DFT results

[DFT (r2SCAN)] Al₅Ir₄Nb in P4/mmm, no. 123, Cd_{Al} defect (site 3 of 3), 1 in 20: density of states within about 0.4 eV of the Fermi level = 0.227 states/eV per atom
[HISS] Sc₅SeS₅ in C2/m, no. 12: density of states within about 0.4 eV of the Fermi level = 0.291 states/eV per atom
[BEEF-vdW] ZnRh₃Ca₂ in R3̄m, no. 166, neutral V_{Zn} defect, 24-atom cell: density of states within about 0.4 eV of the Fermi level = 0.957 states/eV per atom
[HSE12s] Ca3Pt4Si2 in C2/m, Ga substituting for Si, 1 in 6: density of states within about 0.4 eV of the Fermi level = 0.381 states/eV per atom
[DFT-LDA] V₅Ta₅Ge₆ in Amm2, no. 38, Sn_{Ge} defect (site 2 of 4), 1 in 12: density of states within about 0.4 eV of the Fermi level = 0.714 states/eV per atom
[HSE12s] Al₂Ag₃La in P6/mmm, no. 191, Au_{Ag} defect, 11.1% Au: density of states within about 0.4 eV of the Fermi level = 0.471 states/eV per atom
[DFT (r2SCAN)] V₂WO₆ in P4₂/mnm, no. 136, Sn_{W} defect, 1 in 4: density of states within about 0.4 eV of the Fermi level = 0.368 states/eV per atom, spin polarisation near the Fermi level = 98.81 %, net spin moment of the cell = 14 μB, largest spin moment on one atom = 1.562 μB
[r2SCAN+SOC] RuMoNbC in P6̄m2, no. 187, Ta_{Nb} defect, 1 in 8: density of states within about 0.4 eV of the Fermi level = 0.588 states/eV per atom
[r2SCAN+SOC] In₂CaGe₂ in P3̄m1, no. 164 (remark: doubtful: the k-mesh, or the interpolation on it, may be too coarse): density of states within about 0.4 eV of the Fermi level = 0.114 states/eV per atom
[BEEF-vdW] HgSn₂PbTe₄ in P2/m, no. 10, neutral Te_{Sn} defect (site 1 of 2), 32-atom cell: density of states within about 0.4 eV of the Fermi level = 0.344 states/eV per atom
[r2SCAN+SOC] TaZr₃C₂N₂ in R3̄m, no. 166: density of states within about 0.4 eV of the Fermi level = 0.291 states/eV per atom
[r2SCAN+rVV10] IrFe₃ in Fm3̄m, no. 225: density of states within about 0.4 eV of the Fermi level = 0.435 states/eV per atom, spin polarisation near the Fermi level = -23.90 %, largest spin moment on one atom = 3.066 μB
[DFT (PBEsol)] D03 AlCu₃, Cr_{Al} defect, 1 in 8: density of states within about 0.4 eV of the Fermi level = 0.291 states/eV per atom, spin polarisation near the Fermi level = -1.70 %, net spin moment of the cell = 3.807 μB, largest spin moment on one atom = 3.160 μB
[BEEF-vdW] NiCu₃Sr₂As₄ in P4̄m2, no. 115, neutral Ni_{Cu} defect (4-fold site), 30-atom cell: density of states within about 0.4 eV of the Fermi level = 0.461 states/eV per atom
[HSE12] TiLaPO in P4/nmm, no. 129, Zr_{La} defect, 1 in 8: density of states within about 0.4 eV of the Fermi level = 0.309 states/eV per atom
[vdW-DF-C09] NiCo₄Nb in F4̄3m, no. 216, neutral Nb_{Ni} defect, 24-atom cell: density of states within about 0.4 eV of the Fermi level = 1.518 states/eV per atom, spin polarisation near the Fermi level = -35.79 %, largest spin moment on one atom = 0.791 μB